Calculated properties

Crystal	Symmetry	Functional	Remark	Result
ordered PtSe$_{0.5}$S$_{1.5}$	P$\bar{3}$m1, no. 164	HSE06+D3(BJ)	doubtful: it includes the strain energy of another functional's geometry	energy relative to the composition-weighted average of PtS$_2$ and PtSe$_2$ in their P$\bar{3}$m1 forms 5.260 meV/atom
Y7Pd2Se2	Imm2	MS-PBEl	-	calculated band gap E$_g$ 0.00 eV